First-principles data

formula, system, functional, remark, result
dissociation of PtOCl into PtO and Cl in the gas phase, -, PBE0-D3(BJ)//ωB97X-D3(BJ), not checked against measurements; a ground state's spin is unsure, ΔE_diss(0 K) 3.38 eV
gaseous WBr5, -, ωB97M-V//ωB97X-D3(BJ), -, ground-state multiplicity 2
the reaction WOCl2* → WOCl* + Cl* on Si-terminated tetragonal WSi2(112), -, optB88-vdW//rev-vdW-DF2, the same calculation in rev-vdW-DF2 missed its lab check, forward activation barrier from the adsorbed reactant 0.07 eV
defect-pyrochlore BaCeO3, "stress-free, space group Fd-3m", r2SCAN+rVV10, not checked against measurements; the defect-pyrochlore cell's phonons weren't tested, mean bond distance around Ba 2.709 Å; effective number of nearest neighbors around Ba 6; mean bond distance around Ce 2.258 Å; effective number of nearest neighbors around Ce 6
"SiMe3(OEt) adsorbed on bare θ-TaN(0001), ending in Ta", "coverage 1.12 per nm², intact", vdW-DF2, "the surface is metastable, as it has a lower form; at best metastable, as a reacted form is lower in r2SCAN+rVV10", shortest O(adsorbate)-Ta(surface) bond length 2.65 Å
reactant complex (RC) of the protolysis SnCl2(g) + HCOOH(g) → Sn(HCOO)Cl(g) + HCl(g), singlet, r2SCAN-D4//ωB97X-D3(BJ), not checked against measurements, 298 K enthalpy referenced to the isolated reactants -85.0 kJ/mol
β-silicon nitride, "Mn_Si defect, charge -2, spin 5/2, about Cs symmetry", hybrid DFT (HSE06), -, summed spin population Σρ(Mn) 4.47 electrons; summed spin population Σρ(N) 0.39 electrons; summed spin population Σρ(Si) 0.14 electrons
polar orthorhombic (Pca21) Hf0.5Zr0.5O2 with Ce on 6.25% of the cation sites, "(001) film at +3% biaxial strain, one quasi-random Hf15Zr15Ce2O64 cell, single domain, axis 1 the long one and 3 along the polarization as counted from fluorite", DFT (r2SCAN), not checked against measurements, stiffness coefficient C11 29 GPa; stiffness coefficient C22 319 GPa; stiffness coefficient C33 316 GPa; stiffness coefficient C23 85 GPa; stiffness coefficient C13 -5 GPa; stiffness coefficient C12 -22 GPa
amorphous SiO2 surface carrying 4.1 × 10¹⁴ OH/cm², "band of the bend of OH bonded to Si (mixed with the Si-O stretch of OH bonded to Si; motion of the slab's own bonds; the higher in wavenumber of 2 such; one mode per cell) at the reacting site before the step O-H* + Si2Cl6 → O-Si(SiCl3)Cl2* + HCl (SiCl3 = trichlorosilyl), 1.5 nm² cell", r2SCAN+rVV10, "one small patch, and a learned potential made the glass; less sure, as it couples to atoms that were held", contribution of the assigned motion to the band 61 %
a-In–Ga–Zn–O with cation ratio In:Ga:Zn = 1:3:2, "O atom (neighbours Ga at 1.80 Å (which has 3 O), Zn at 1.92 Å (4 O), Ga at 1.95 Å (5 O); 2.48 Å from the defect) at an O vacancy (charge +1; the missing O was bonded to 2 In, 1 Ga and 1 Zn; nearest metals In at 1.7 Å, Ga at 1.8 Å, Zn at 2.6 Å, In at 2.6 Å and Ga at 3.7 Å)", LAK on r2SCAN geometries, not checked against measurements; a learned potential made the glass; this form is never the stable one in HSE06, ¹⁷O isotropic hyperfine coupling constant -23.5 MHz; ¹⁷O hyperfine principal value (smallest in magnitude) -10.7 MHz; ¹⁷O hyperfine principal value (intermediate in magnitude) -11.0 MHz; ¹⁷O hyperfine coupling A_zz (largest-magnitude principal value) -48.7 MHz
clean TiN(100), "reaction [C2H6N]* + Mo(PhEt)2 → [C2H6N]Mo(PhEt)* + PhEt (Mo(PhEt)2 = bis(ethylbenzene)molybdenum) at a full inhibitor layer of bis(dimethylamino)dimethylsilane (bound by SiMe2(NMe2)2 → SiC4H12N* + C2H6N*; 1.1 per nm²), 1.78 nm² cell", rev-vdW-DF2//r2SCAN+rVV10, not checked against measurements; a structure isn't fully relaxed, "overall reaction energy, separated reactants to separated products -0.36 eV"
"thermal IrSi ALD on IrSi(011) (Si termination, b < a < c) with IrH(PF3)4 as the precursor and Si2Cl6 followed by H2 as co-reactants", "doses: 10 Pa for 2 s then 100 Pa for 10 s then 100 Pa for 10 s, with 5 s purges", a mean-field microkinetic model on optB88-vdW//rev-vdW-DF2 (worse than guessing on published processes), "this model missed its lab check; growth from the precursor alone may be false; some by-products' volatility is assumed; saturation is unsure, as dense layers rebuild the surface", "ALD window lower temperature limit, 50–400 °C scan 350 °C; maximum ALD window temperature in a 50–400 °C scan 350 °C"